Simulation summary

| Compound | Symmetry | System | Method | Remark | Specific surface energy [J m⁻²] |
|---|---|---|---|---|---|
| Cr2B5 | P-3m1 | (10-11) facet | r2SCAN | - | 2.75 |
| Mg3W2Mo3N10 | P6_3/mmc | (0001) facet | r2SCAN | may be polar | 2.26 |
| Ca3SiO | Pnma | (001) surface | r2SCAN | - | 0.84 |
| BeGaAsTe | P3m1 | (01-11) surface | r2SCAN | may be polar | 0.68 |